| Crystal | Symmetry | System | Method | ΔE<sub>sub</sub> [eV] |
|---|---|---|---|---|
| Mg<sub>3</sub>ZnO<sub>4</sub> | Pm-3m | N substitutional on O (next to 6 Mg), 1 out of 16 | PBE | 5.99 |